Calculated properties

Calculations on Eu2H2S (P-3m1) with r²SCAN yield an area fraction of {0001} facets in the Wulff shape of 16 %.
With r²SCAN, we obtain for Zr2Be2I (P-6m2) (face: (0 0 1)) an area fraction of {0001} facets in the Wulff shape of 55 %.
Calculations on GdOCl (P-6m2, hexagonal) (face: (0 0 1)) with r²SCAN yield an area fraction of {0001} facets in the Wulff shape of 43 %.
Calculations on LiIrS<sub>2</sub> (P-3m1, trigonal) (face: (0 0 1)) with r2SCAN+rVV10 yield an area fraction of {0001} facets in the Wulff shape of 22 %.